DFT results

With r2SCAN meta-GGA, we obtain for a (001) slab of ZrMnSi (No. 62) (outermost layer Zr, subsurface Si) a work function of 3.59 eV. With r2SCAN meta-GGA, we obtain for a (101) slab of CaLaIr₂Ga (No. 44) (outermost layer half a plane of Ga, subsurface La) a work function of 2.69 eV. Calculations on a (010) slab of LaRhSi₂ (No. 63) (outermost layer Rh, subsurface 2 Si) with r2SCAN meta-GGA yield a work function of 4.44 eV. With r2SCAN meta-GGA, we obtain for a (10-11) slab of PtPb (No. 194) (outermost layer half a plane of Pt, subsurface Pb) a work function of 4.39 eV. With r2SCAN meta-GGA, we obtain for the (100) surface of CuCr2Se4 (Fd-3m) (ending in Cr2Se4 over Cu) a work function of 5.57 eV. With r2SCAN meta-GGA, we obtain for the (100) surface of YGe (Pnma) (ending in Y over Ge) a work function of 2.41 eV. With r2SCAN meta-GGA, we obtain for a (011) slab of HgCd₂O₃ (No. 44) (outermost layer O, subsurface Cd) a work function of 5.91 eV. With r2SCAN meta-GGA, we obtain for a (111) slab of Th₆Mg₂₃ (No. 225) (outermost layer Mg, subsurface 4 Mg) a work function of 3.57 eV. With r2SCAN meta-GGA, we obtain for the (110) surface of A15 V3Ge (Pm-3n) (ending in Ge over V) a work function of 4.86 eV. Calculations on a (100) slab of Ta₃Te₄ (No. 12) (outermost layer Te, subsurface Ta) with r2SCAN meta-GGA yield a work function of 4.84 eV. Calculations on a (211) slab of PdP₃ (No. 204) (outermost layer 2 Pd, subsurface P) with r2SCAN meta-GGA yield a work function of 4.59 eV. Calculations on the (100) surface of Ca2InGaN2 (P4mm) (ending in half a plane of CaInN over CaGaN) with r2SCAN meta-GGA yield a work function of 3.33 eV. With r2SCAN meta-GGA, we obtain for a (010) slab of Sc₆As₅Te (No. 12) (outermost layer 2 As, subsurface 2 Sc) a work function of 4.03 eV. With r2SCAN meta-GGA, we obtain for the (010) surface of Y2Co3Si5 (C2/c) (ending in Si over Si and Y2Co2) a work function of 3.97 eV. With r2SCAN meta-GGA, we obtain for a (001) slab of RuSi₂ (No. 64) (outermost layer half a plane of Si, subsurface 2 Ru) a work function of 4.51 eV. Calculations on a (100) slab of Sc₄BiS₂ (No. 63) (outermost layer Sc₄BiS₂, subsurface Sc₄BiS₂) with r2SCAN meta-GGA yield a work function of 3.23 eV.